Computed values

Crystal  Space group  System  Theory  Remark  Substitution energy E_sub [eV]
BiSbSTe₂  R3m  Cd_Sb, 1/7 substitution  PBE+D3(BJ)  -  0.2
Mo2Se3Te  P3m1  V substituting for Mo (next to 3 Se and 3 Te), 1 in 8  LDA  doubtful: it includes the strain energy of another functional's geometry  0.0